{"formula": "ScGa", "sg": "Pnma", "xc": "r²SCAN", "formation energy [eV/atom]": -0.70}
{"formula": "V₂MoCrN₄", "sg": "#187", "xc": "r²SCAN", "formation energy [eV/atom]": -0.86}
{"formula": "ordered Ba₀.₅Sr₀.₅PO₃", "sg": "#8", "xc": "r²SCAN", "formation energy [eV/atom]": -2.61}
{"formula": "ScNb₄", "sg": "#12", "xc": "HSE", "formation energy [eV/atom]": 0.11}
{"formula": "MoNi₃", "sg": "#194", "xc": "GAM", "formation energy [eV/atom]": 0.04}
{"formula": "Sc3Hf2TaPt6", "sg": "Cmmm", "xc": "HSE", "formation energy [eV/atom]": -1.11}
{"formula": "Cd₆STe₅", "sg": "#156", "xc": "LDA", "formation energy [eV/atom]": -0.39}
{"formula": "Ba₃CaRu₂Se₉", "sg": "#164", "xc": "GGA-PBEsol", "formation energy [eV/atom]": -0.94}
{"formula": "SiSe₂", "sg": "#164", "xc": "r2SCAN+rVV10", "remark": "doubtful: it includes the strain energy of another functional's geometry", "formation energy [eV/atom]": -0.39, "expt.": "SiSe2 (phase not stated): formation enthalpy -177.6 kJ/mol (single crystal, 298.15 K, fluorine combustion calorimetry)"}
{"formula": "ordered W₀.₅Mo₀.₅O₃", "sg": "#123", "xc": "LDA", "remark": "doubtful: it includes the strain energy of another functional's geometry", "formation energy [eV/atom]": -2.34}
{"formula": "Ni₂CoSn", "sg": "#216", "xc": "RPA@PBEsol", "remark": "doubtful: it includes the strain energy of another functional's geometry", "formation energy [eV/atom]": -0.04}
{"formula": "Ru₄IrCoSi₂", "sg": "#115", "xc": "GGA-PBEsol", "formation energy [eV/atom]": -0.06}
{"formula": "Y2Ni3AlGe4", "sg": "P-4m2", "xc": "HSE", "formation energy [eV/atom]": -0.75}
{"formula": "BaSrIrZn₆", "sg": "#156", "xc": "HSE", "formation energy [eV/atom]": -0.19}
{"formula": "Sn2C3", "sg": "Imm2", "xc": "r²SCAN", "remark": "doubtful: it includes the strain energy of another functional's geometry", "formation energy [eV/atom]": 1.16}
{"formula": "Pb₃Te₄", "sg": "#166", "xc": "TM", "remark": "doubtful: it includes the strain energy of another functional's geometry", "formation energy [eV/atom]": -0.21}